Simulation summary

When SiGe (F-43m) at 6.25% P occupancy of the Si site (1.5×10²¹ P atoms per cm³) (ordered-alloy model without spin-orbit coupling, periodic arrangement of neutral dopant atoms, undoped bulk r2SCAN cell dimensions) is calculated with r2SCAN (remark: not checked against measurements), the Fermi energy measured from the bottom of the conduction band for rigid filling of the undoped host bands with as many electrons is 0.359 eV and the rigid-band density of states at the Fermi level of the undoped host at the same electron concentration is 6.9e+21 per eV per cm³.
We ran HSE06 on r2SCAN geometries on Si-doped In2O3 (Ia-3, 6.25% of In sites substituted, 1.9×10²¹ cm⁻³) (neutral dopant in a periodic supercell, site coordinated by 6 O, undoped r2SCAN lattice parameters, site symmetry -3, without SOC) (remark: not checked against measurements; another form is close in energy, and other methods may prefer it) and found that its penetration of the Fermi level into the conduction band of the impurity-free host with as many electrons in a uniform positive background is 1.774 eV.
We ran LAK on r2SCAN geometries on F-43m SiGe containing 3.7×10²⁰ cm⁻³ of Sb_Si defects (1.56% of Si sites) (ordered-alloy model without spin-orbit coupling, periodic arrangement of neutral dopant atoms, undoped bulk r2SCAN cell dimensions) (remark: not checked against measurements) and found that its εF − εc is 0.142 eV.
When W-doped In2O3 (Ia-3, 6.25% of In sites substituted, 1.9×10²¹ cm⁻³) (neutral dopant in a periodic supercell, site coordinated by 6 O, undoped r2SCAN lattice parameters, site symmetry 2, without SOC) is calculated with LAK on r2SCAN geometries (remark: not checked against measurements; another form is close in energy, and other methods may prefer it), the εF − εc is 1.583 eV.
We ran LAK on r2SCAN geometries on ZnO (hexagonal, P63mc) with 2.78% Si occupancy on the Zn site (1.2×10²¹ cm⁻³) (neutral dopants in a periodic supercell, undoped r2SCAN lattice parameters, without SOC) (remark: not checked against measurements) and found that its εF − εc is 1.624 eV.
When F-43m InP containing 7.3×10²⁰ cm⁻³ of S_P defects (3.7% of P sites) (periodic impurity array (q = 0), undoped r2SCAN+rVV10 latt. params., w/o SOC) is calculated with TASK on r2SCAN geometries (remark: not checked against measurements), the Fermi energy measured from the bottom of the conduction band for rigid filling of the undoped host bands with as many electrons is 0.762 eV and the rigid-band density of states at the Fermi level of the undoped host at the same electron concentration is 4.3e+21 per eV per cm³.
We ran r2SCAN on InAs (F-43m) at 6.25% S occupancy of the As site (1.1×10²¹ S atoms per cm³) (periodic impurity array (q = 0), undoped r2SCAN+rVV10 latt. params., w/o SOC) (remark: not checked against measurements; the sampled k-points may miss some valleys) and found that its penetration of the Fermi level into the conduction band of the impurity-free host with as many electrons in a uniform positive background is 1.451 eV.
When R3m-structured InGaZnO4 with 7.7×10²⁰ Ti atoms per cubic centimeter in place of 6.25% of its In atoms (crystal with separate Ga and Zn layers, neutral dopants in a periodic supercell, undoped r2SCAN lattice parameters, without SOC) is calculated with LAK on r2SCAN geometries (remark: not checked against measurements; dopant states pin the Fermi level, so the carrier count is an estimate), the Fermi energy measured from the bottom of the conduction band for rigid filling of the undoped host bands with as many electrons is 0.902 eV and the rigid-band density of states at the Fermi level of the undoped host at the same electron concentration is 1.4e+21 per eV per cm³.